Simulation summary

Calculations on the (010) surface of Ga2Al3P5 in Cm (3.9 Å film) with r2SCAN yield a surface energy of 0.79 J/m2.
With PBE, we obtain for the (11-20) surface plane of AlInSb2 in #160 (4.5 Å thick) a surface energy of 0.35 J/m2.
With vdW-DF2, we obtain for the (010) surface of W3Mo2 in Fmmm (6.7 Å film) (remark: doubtful: it includes the strain energy of another functional's geometry) a surface energy of 2.67 J/m2.
With MEAM (force field), we obtain for the (0001) surface plane of Cu2Co in #164 (19.0 Å thick) a surface energy of 1.24 J/m2.